* zinc-blende boron nitride, C–Si complex (C<sub>N</sub>–Si<sub>B</sub>), in its lowest form at each charge: HSE06 hybrid DFT (remark: a charge isn't stable at this strain; not checked against measurements) ε(+1/0) − E<sub>VBM</sub> at ΔV/V = +1.5% (hydrostatic) -0.007 eV, charge transition level ε(+1/0) relative to the VBM at -2% biaxial strain in the (001) plane, most favorable defect orientation -0.032 eV, charge transition level ε(+1/0) relative to the VBM at +2% biaxial strain in the (001) plane, most favorable defect orientation -0.135 eV, Fermi level above E<sub>V</sub> at which the stable charge state changes between +1 and 0, for the lowest-energy defect orientation at -1% strain under uniaxial stress along [110] -0.015 eV, Fermi level above E<sub>V</sub> at which the stable charge state changes between +1 and 0, for the lowest-energy defect orientation at +1% strain under uniaxial stress along [110] -0.031 eV
* hafnium zirconate [Pc], Al–Ti complex (Al<sub>Zr</sub>–Ti<sub>Hf</sub>), an ordered alloy, in its lowest form at each charge: HSE06 hybrid DFT (remark: the pair may not be bound; the supercell may bias an open shell's anisotropy; a doubtful electronic state; not checked against measurements) ε(-2/-3) − E<sub>VBM</sub> at ΔV/V = +1.5% (hydrostatic) 5.159 eV, Fermi level above E<sub>V</sub> at which the stable charge state changes between -2 and -3, with -2% biaxial strain in the (001) plane 5.358 eV, Fermi level above E<sub>V</sub> at which the stable charge state changes between -2 and -3, with +2% biaxial strain in the (001) plane 5.176 eV, defect level E(-2/-3) − E<sub>v</sub>, uniaxially stressed along [100] to -1% strain 5.204 eV, defect level E(-2/-3) − E<sub>v</sub>, uniaxially stressed along [100] to +1% strain 5.242 eV
* anatase TiO2 [I41/amd], Al on Ti's site next to Y on Ti's site, in its lowest form at each charge: HSE06 hybrid DFT (remark: an unsure charge correction; its two charges lie on unlike sites or axes; not checked against measurements) ε(0/-2) − E<sub>VBM</sub> at ΔV/V = +1.5% (hydrostatic) 1.314 eV, Fermi level above E<sub>V</sub> at which the stable charge state changes between 0 and -2, for the lowest-energy defect orientation at +1% strain under uniaxial stress along [100] 1.271 eV